[HSE06] ZrInZn2 (space group P4/mmm, #123) (remark: without LO-TO splitting): top zone-centre optical mode = 216 cm^-1
[N12] V2FeNi9 (space group Immm, #71): N(E) within ~0.4 eV of E_F = 1.016 states/eV per atom, DOS spin polarization near E_F = -10.09 %, highest spin moment of any atom = 2.580 μB
[r2SCAN] MgPt4AgSb (space group P4/mmm, #123): N(E) within ~0.2 eV of E_F = 0.259 states/eV per atom
[PBEsol] SrLaAgIn (space group F-43m, #216): N(E) within ~0.2 eV of E_F = 0.730 states/eV per atom, mean carrier speed at the Fermi energy = 4.150 10⁵ m/s, G_VRH = 18.20 GPa, Young's modulus (Voigt–Reuss–Hill average) = 48.04 GPa, C11 = 57.82 GPa, C12 = 37.76 GPa
[r2SCAN] Zr6CuSn (space group Pm-3, #200): computed band gap E_g = 0.00 eV
[HISS] Nb2VMn3Al6 (space group Imm2, #44): alloy formation enthalpy from the F-43m parent compounds VMnAl2 and NbMnAl2 = 3.729 meV per atom
[PBEsol] Sr2AuAs (space group R-3m, #166): E_form = -0.85 eV atom⁻¹
[SevenNet-0 (machine-learned potential)] SrSnO2 (space group Pmmn, #59): E_form = -2.04 eV atom⁻¹
[LDA] Ti2Pt2AlSb (space group I-42d, #122): volume = 18.3 Å^3/atom
[HSE06] TaMn4Ru (space group F-43m, #216), biaxially strained by +2% in the (111) plane, cell otherwise fixed (remark: doubtful: the cell isn't fully relaxed): N(E) within ~0.2 eV of E_F = 0.485 states/eV per atom, ΔE vs. the undeformed cell = 18.88 meV per atom, mean biaxial stress (tension positive) = 11.68 GPa
[LDA (VWN)] antiperovskite Co3MgC (space group Pm-3m): total magnetic moment per atom = 0.18 μB per atom
[LDA] SrAg2Te2 (space group I4/mmm, #139): volume = 25.4 Å^3/atom
[HISS] ZrPd2Ag (space group I4/mmm, #139): N(E) within ~0.2 eV of E_F = 0.328 states/eV per atom, mean carrier speed at the Fermi energy = 6.300 10⁵ m/s
[HSE06] NbPt (space group P4/mmm): N(E) within ~0.4 eV of E_F = 0.435 states/eV per atom
[PBEsol] In3GaP3Sb (space group R3m), +1.5% uniaxial strain along [1-100]: lowest optical phonon frequency at Γ (imaginary shown as negative) = 37.24 cm^-1
[r2SCAN] MgCuAl (space group Imma, #74): electron-phonon coupling parameter = 0.172, mean free path of electrons at room temperature = 28.28 nm
[AM05] Ag2TaAsO6 (space group P-1, #2): electron effective mass m* = 0.58 m₀
[r²SCAN+SOC] HfZrCTe (space group P63mc, #186): E_form = -1.03 eV atom⁻¹
[SOGGA] Co6In2CN (space group Fm-3m): E_form = -0.13 eV atom⁻¹
[HSE06] PbCd3Te4 (space group Cm, #8): calculated density = 6.034 g/cm3, mean nearest-neighbor separation = 2.856 Å, lattice parameter a = 16.88 Å, unit-cell edge length b = 4.683 Å, c-axis length = 7.753 Å, ∠(a, c) of the conventional cell = 108.7 degrees
[HSE06] BaCaCuAl (space group R3m), on the lattice of BaCaCuGa: N(E) within ~0.2 eV of E_F = 0.661 states/eV per atom, mean carrier speed at the Fermi energy = 3.843 10⁵ m/s
[HSE06] LaRu2Zn2C (space group P4/mmm, #123): computed band gap E_g = 0.00 eV
[r2SCAN] Zr2MoPd (space group P4/mmm, #123) (remark: without LO-TO splitting): top zone-centre optical mode = 233 cm^-1
[r2SCAN] Cu2AlGaO4 (space group P-3m1, #164), 1/1 SL (remark: doubtful: two programs disagree under PBEsol): harmonic average of the effective mass of holes over crystal directions = 4.147 m₀
[PBEsol] L12 Pd3Sn (space group Pm-3m, #221), (001) biaxial strain, ε = +2.4% (remark: without LO-TO splitting): top zone-centre optical mode = 206 cm^-1
[PET-MAD-S 1.6 (machine-learned potential)] Ga3N2As (space group P3m1), -2% biaxial strain in the (10-10) plane (remark: without LO-TO splitting): top zone-centre optical mode = 691 cm^-1
[MACE-MPA-0 (machine-learned potential)] CdHg2In3Sb3O3 (space group Cm, #8): lowest optical phonon frequency at Γ (imaginary shown as negative) = 25.03 cm^-1
[PBEsol] Mg3Cd2HgTe6 (space group P3m1, #156): lowest optical phonon frequency at Γ (imaginary shown as negative) = 16.65 cm^-1
[SevenNet-0 (machine-learned potential)] Ca3BeN2O (space group P4/mmm, #123): G_VRH = 38.04 GPa, Young's modulus (Voigt–Reuss–Hill average) = 99.49 GPa, C11 = 151.3 GPa, C12 = 40.43 GPa, C13 = 53.81 GPa, C33 = 182.8 GPa
[PBEsol] Rb2TaNbO6 (space group Amm2, #38): E_form = -2.63 eV atom⁻¹
[PBEsol] Mg2ZnO3 (space group Cc), +1.2% biaxial strain in the (001) plane (remark: without LO-TO splitting): top zone-centre optical mode = 530 cm^-1
[r2SCAN] LuSc3O6 (space group R3, #146): lowest optical phonon frequency at Γ (imaginary shown as negative) = 158.1 cm^-1, average high-frequency dielectric constant = 4.299, isotropically averaged refractive index n(λ → ∞) = 2.073, birefringence n_∥ − n_⊥ relative to the optic axis = -0.069